gas-phase dissociative ionization e⁻ + MoO2(NEtMe) → MoO(NEtMe) + O⁺ + 2 e⁻
functional: CCSD(T)//ωB97X-D3(BJ)
remark: not checked against measurements; a large triples correction
thermochemical reaction threshold ΔE(0 K): 20.25 eV

otherwise adsorbate-free Ge(001)-(2×1), reaction SnH2* → SnH* + H* (decomposition of an adsorbed fragment; the group's H moves to a surface Ge atom that is bonded to its site) bridging neighbouring atoms of two dimers in one row (Ge and Ge), cell cross-section 2.56 nm² parallel to the surface
functional: HSE06-D3(BJ)//r²SCAN+rVV10
remark: r2SCAN+rVV10 missed its lab check on barriers; a state with two lone dangling bonds may have a lower, spin-polarized form; the surface rearranged as it relaxed
E$_{a}$: 0.69 eV
barrier for the reverse reaction: 1.56 eV

SrO (strontium oxide) (Fm$\bar{3}$m), cleavage along the (110) plane, strontium and oxygen in the top layer of each fracture surface, split between planes spaced 1.82 Å apart
functional: r²SCAN
normal traction T$_{n}$ at rigid opening δ = 0.15 Å: 7.78 GPa
normal traction T$_{n}$ at rigid opening δ = 0.3 Å: 12.7 GPa
normal traction T$_{n}$ at rigid opening δ = 0.45 Å: 15.5 GPa
normal traction T$_{n}$ at rigid opening δ = 0.6 Å: 16.7 GPa
normal traction T$_{n}$ at rigid opening δ = 0.68 Å: 16.8 GPa
normal traction T$_{n}$ at rigid opening δ = 0.8 Å: 16.6 GPa

the first transition state in the aqueous cleavage of the Si-O bond of SiF3-OSiH3 (a cluster model of SiO2) by acetic acid, 3 further explicit waters, etchant at 1 mol/L, associative path; at this point: Si-O forms
functional: B3LYP-D4/C-PCM
Si–O_LG distance (LG: leaving group): 1.592 Å
imag. freq. (abs. value): 81 1/cm
d(Si–O) of the forming bond: 2.305 Å
angle between the incoming and leaving groups at the reaction center: 80 deg

reaction of B(CH$_{3}$)$_{2}$(OH) with H$_{2}$O to form B(CH$_{3}$)(OH)$_{2}$ and CH$_{4}$ in the gas phase
functional: transition-state theory with Eckart tunneling on CCSD(T)//ωB97X-D3(BJ)
remark: the same calculation in ωB97M-V missed its lab check on rates
log10 of the high-pressure-limit rate constant (cm³ molecule⁻¹ s⁻¹) at 100 °C: -31.8
log10 of the high-pressure-limit rate constant (cm³ molecule⁻¹ s⁻¹) at 200 °C: -28.0
log10 of the high-pressure-limit rate constant (cm³ molecule⁻¹ s⁻¹) at 300 °C: -25.5
log10 of the high-pressure-limit rate constant (cm³ molecule⁻¹ s⁻¹) at 400 °C: -23.6

cubic cadmium telluride, (Na$_{Cd}$ + Cl$_{Te}$) complex, charge 0, C3v symmetry, local vibrational mode: the 2nd highest of 2, 2-fold degenerate
functional: r²SCAN
remark: the cell may be too small; may lie within the host's longitudinal optical band
kinetic energy fraction of the mode localized on a Cd neighbor at 2.86 Å from the defect Cl: 0.02

product-side complex on the gas-phase ligand-exchange pathway from WH(O)Cl$_{3}$ + AlH$_{3}$ to WH$_{2}$(O)Cl$_{2}$ + AlH$_{2}$Cl, S = 0
functional: ωB97X-D3(BJ) (ωB97X-V for some structures)
ΔS with respect to the free reactants at 298 K and 1 bar: -154.6 J/(mol K)

C_i in an m-HfO$_{2}$(010) stack between TiN(001) electrodes with 3.7 O/nm² in excess, interface 1, outermost electrode plane, sheet density 9.4×10¹³ cm⁻²
functional: GGA-PBEsol
remark: one site in one model
charge state of the C atom by Bader charge partitioning: -0.64 e

cubic zinc sulfide, diffusion of Zn-site Li via Zn vacancies, path: the lowest for long-range travel, charge -3
functional: GGA-PBEsol
remark: the pair may not be bound; not checked against measurements
lowest principal component of the activation elastic dipole tensor, transition state minus the orientation average of the ground state (positive if the crystal expands): -3.8 eV
intermediate principal value of the saddle-point elastic dipole tensor relative to the orientation-averaged ground state (positive = expansive): -1.0 eV
max. principal value of the migration dipole tensor, transition state minus orientational average of the ground state (> 0 for expansion): 2.5 eV

3C-gallium phosphide, Ge$_{P}$ center, overall spin moment 1 μB when the defect charge is 0, 0 μB when it is -1
functional: DD-r²SCAN
remark: such values missed their lab check
classical (Franck-Condon) emission energy for radiative electron capture at charge 0: 1.86 eV
vertical hole photoionization energy of the defect in charge state 0: 0.49 eV

O monovacancy near the interface of ZnO(11$\bar{2}$0) capped with amorphous Al$_{2}$O$_{3}$, 5.3 Å into the amorphous Al2O3 from interface 1, total charge +2, reaction: H in the O vacancy + H on a nearby anion → the vacancy + H2
functional: HISS
remark: one path at one site in one model; the reactants have a lower arrangement; not checked against measurements
E$_{a}$ (forward): 0.30 eV
reaction energy (negative = exothermic): -0.68 eV

C on Se's site beside C on Se's site across the layer in free-standing monolayer 2H-WSe2
functional: dielectric-dependent range-separated hybrid r²SCAN
remark: a charge is only barely stable
preferred charge state when the Fermi level lies at the middle of the band gap: -1 e
stable charge state, max.: 1 e
stable charge state, min.: -2 e

alpha-Al2O3 (R-3c), C on O's site next to Y on Al's site, charge -1, spin 1/2, about C1 symmetry, nucleus: Al with 5 O at 1.88 to 2.09 Å and 1 C at 1.96 Å, 1.96 Å from the atom with the most spin
functional: PBEsol on HSE06 geometries
quadrupole coupling constant C$_{Q}$(²⁷Al): -13.4 MHz
N↑ − N↓ in the atom's Voronoi cell: 0.007 electrons

bulk diffusion of Si in Al
functional: RPBE
remark: the same calculation in r2SCAN missed its lab check
energy of Si in the substitutional position above its ground-state configuration there: 0.00 eV
energy of the Si–vacancy complex on Al sites above the most stable Si configuration there: 0.59 eV

In-Ga-Zn oxide (amorphous, 2:3:1 metal atomic ratio), O atom (bonded to 3 Ga and 1 Zn at 1.87 to 2.50 Å), pristine structure from quench run 4
functional: HSE06 on r²SCAN geometries
remark: such values missed their lab check; a learned potential made the glass
¹⁷O QCC (C_Q): 4.67 MHz

surface-fluorinated monoclinic HfO$_{2}$(001) bearing 7.6 bridging fluorine atoms per square nanometer, Cl atom (bonded to Cl, and to Hf of the surface) of intact adsorbed Cl2, coverage = 0.95/nm2
functional: HSE06 ΔSCF on r²SCAN+rVV10 geometries
remark: its lab check passed, but had no case like this; one of several forms of this termination; the surface is metastable, as it has a lower form; less sure, as electrons probably drifted into a level that the hole pulls down
Cl 2p3/2 BE (vs. E$_{vac}$ of the adsorbate-free surface, one-point calibration to experiment): 207.13 eV